MS-B86bl predicts that a neutral C interstitial in Fe3Co4 (I4/mmm) (35-atom cell) has an electronic density of states near the Fermi level (within about 0.4 eV) of 0.508 states/eV per atom, a spin polarization P close to the Fermi level of -39.10 %, a net magnetic moment of the simulation cell (spin only) of 76.48 μ_B and a maximum site-projected spin moment of 2.906 μ_B.
DFT-PBEsol gives a (010) film of FrNa2Bi (about 8 Å thick (on the ordered crystal's own axes), with K for the outermost Na) (remark: doubtful: the gap is so narrow that the bands may be crossed or inverted) a computed lowest direct bandgap of 0.082 eV.
PET-MAD-S 1.6 (machine-learned potential) predicts that RuRhAlSi (F-43m) has a heat of formation of -0.88 eV atom⁻¹.
DFT-r2SCAN predicts that the (100) surface of PbO2 (I4/m) (11.2 Å film) has an electron affinity (EA) of 7.25 eV.
r²SCAN+D3(BJ) gives P substituting for O (PO) (site 3 of 6) in Cd3In2O6 (R3m) (5.56% P doping) a net magnetic moment of the simulation cell (spin only) of 1 μ_B and a maximum site-projected spin moment of 0.367 μ_B.
DFT-HSE06 predicts that the Cu2ZnCl4(101) surface (I-42m) (9.5 Å thick) has a γ_surf of 0.07 J/m2.
DFT-r2SCAN gives Li2PbMnCl6 (R-3) a θD from the mean sound velocity of 226.3 K.
DFT-r2SCAN gives the (010) surface of La3Pd2Au3 (Cmcm) (10.5 Å film) an E_vac − EF of 2.81 eV.
B1WC predicts that ordered PtI1.5BrCl0.5 (P1) (remark: doubtful: it includes the strain energy of another functional's geometry) has an excess enthalpy over a mechanical mixture of C2/c PtI2Br and C2/c PtBrCl2 of 0.134 meV/atom.
DFT (LDA) gives Pb substituting for Ge (PbGe) in CoAlGe (P4/nmm) (1/8 substitution) an electronic density of states near the Fermi level (within about 0.4 eV) of 0.542 states/eV per atom, a spin polarization P close to the Fermi level of 3.10 %, a net magnetic moment of the simulation cell (spin only) of 3.043 μ_B and a maximum site-projected spin moment of 0.401 μ_B.
DFT-PBEsol gives LaCoBC (P4/nmm) a heat of formation of -0.21 eV atom⁻¹.
SOGGA predicts that Pd2NiF8 (C2/m) (remark: not the ground state; doubtful: it includes the strain energy of another functional's geometry) has a heat of formation of -1.29 eV atom⁻¹.
DFT-HSE06 gives the CsScS2(11-20) surface (R3m) (13.4 Å thick) an average distance from each atom to its closest neighbor of 2.721 angstrom, a slab thickness d between the centres of the outermost atoms of 13.52 angstrom and a shortest nearest-neighbor distance of 2.412 angstrom.
LMBJ predicts that W substituting for Ge (6-fold site) in gamma-Ge3N4 (Fd-3m) (1 in 24) has a net magnetic moment of the simulation cell (spin only) of 2 μ_B and a maximum site-projected spin moment of 1.508 μ_B.
MACE-MPA-0 (machine-learned potential) gives neutral B in an interstitial position (B_i) in NbMnAu2 (P4/mmm) (supercell size: 32 atoms, reference: pure elements) a formation enthalpy of 0.71 eV.
DFT-PBEsol predicts that I substituting for Se (ISe) (next to 1 Nb and 2 Se) in a sheet of NbSe5 (1/30 substitution) has a cell length a of 3.471 angstrom, a lattice parameter b of 12.80 angstrom, a separation of the outermost nuclei along the surface normal of 4.370 angstrom, a ⟨d⟩ from the doped site to its 3 NNs of 3.068 angstrom and a per-atom area change ΔA/A0 of 3.242 %.
DFT-r2SCAN predicts that a neutral Y vacancy in YZnIn6 (P4/mmm) (32-atom cell) has an electronic density of states near the Fermi level (within about 0.4 eV) of 0.449 states/eV per atom.
DFT (LDA) gives Si substituting for P (SiP) (site 2 of 2) in Al7P2As3Sb2 (R3m) (1/8 substitution) (remark: doubtful: it includes the strain energy of another functional's geometry) an energy of substitution of 1.73 eV.
vdW-DF2 gives neutral interstitial Sr (Sr_i) in Cs2SrCdCl6 (Fm-3m) (calculated in a cell of 30 atoms) (remark: doubtful: a missing or small moment may come from starting with too little spin, or none) a net magnetic moment of the simulation cell (spin only) of 0.000 μ_B and a maximum site-projected spin moment of 0.000 μ_B.
DFT-r2SCAN gives Cl substituting for S (ClS) in lautite (CuAsS) (1/8 substitution) an energy of substitution of 0.35 eV.
DFT-PBEsol gives Mn2VCo6Ge3 (Immm) an excess enthalpy over a mechanical mixture of Fm-3m MnCo2Ge and Fm-3m VCo2Ge of -4.082 meV/atom, a polycrystalline Poisson's ratio ν (Hill average) of 0.311, a vL (polycrystal) of 6.276 km s⁻¹, a polycrystalline shear wave velocity of 3.288 km s⁻¹ and a θD from the mean sound velocity of 486.4 K.
WC gives neutral interstitial O (O_i) in BaO8Cl2 (Fddd) (calculated in a cell of 44 atoms) a computed maximum gap around the Fermi energy of 4.426 eV and a computed energy gap between occupied and unoccupied states of 4.426 eV.
DFT-PBEsol gives neutral interstitial Y (Y_i) in Y2Ru3CoSi4 (P-4m2) (supercell size: 30 atoms, reference: pure elements) a formation enthalpy of 5.50 eV.
r²SCAN+rVV10 gives the ZnInAsTe(11-20) surface (R3m) (6.4 Å thick) an ionisation energy of 5.26 eV.